DFT results

- amorphous In-Zn oxide (In:Zn = 2:1), O atom (bonded to 4 In and 1 Zn; to 3 In and 1 Zn without the defect; 2.90 Å from the defect) at an O vacancy with one H 3.8 Å away (charge -1; as H on metal; the missing O was bonded to 3 In and 1 Zn; the metals nearest to the vacant site are Zn at 1.8 Å, In at 1.8 Å, In at 2.2 Å, Zn at 2.9 Å and In at 3.2 Å): r2SCAN (remark: not checked against measurements; a learned potential made the glass; it may ionize in a larger cell; metals trap two of the electrons, and in HSE06 such forms are almost never as stable as charge +1; without the cell's charged background, about 0.2 eV higher per unit of positive charge; with the core hole its sign may differ) initial-state O 1s core-level binding energy shift relative to the O average in the defect-free film 0.19 eV, initial-state oxygen 1s core-electron binding energy minus that of the same atom without the defect 0.06 eV
- non-crystalline Ga-Zn oxide of metal composition Ga:Zn = 1:5, O atom (bonded to 1 Ga and 2 Zn; 3.96 Å from the defect) at interstitial H (charge +1; as a hydroxyl; nearest metals Zn at 2.4 Å, Ga at 2.5 Å, Zn at 2.6 Å, Ga at 2.6 Å and Zn at 2.8 Å): r2SCAN (remark: not checked against measurements; a learned potential made the glass; without the cell's charged background, about 0.2 eV higher per unit of positive charge; with the core hole its sign may differ) initial-state O 1s core-level binding energy shift relative to the O average in the defect-free film -0.04 eV, initial-state oxygen 1s core-electron binding energy minus that of the same atom without the defect 0.12 eV
- a regular Al-O bond near the interface of SiO2 on the polar faces of Al0.25Ga0.75N, 0.1 Å into the amorphous SiO2 from interface 1, the metal face, (0001), of Al0.25Ga0.75N against SiO2, total charge 0, reaction: Al-O + H2 → Al-H + H-O: r²SCAN+rVV10 (remark: one path at one site in one model; the reactants have a lower arrangement; not checked against measurements) ETS − EIS 0.60 eV, reaction energy 0.55 eV
- non-crystalline Ga-Zn oxide of metal composition Ga:Zn = 5:1, Ga atom (bonded to 4 O; 2.87 Å from the defect) at interstitial H (charge +1; as a hydroxyl; nearest metals Ga at 2.4 Å, Ga at 2.4 Å, Ga at 2.5 Å, Ga at 2.9 Å and Zn at 3.1 Å): HSE06 on r²SCAN geometries (remark: such values missed their lab check; a learned potential made the glass) gallium-71 quadrupolar coupling C_Q 10.5 MHz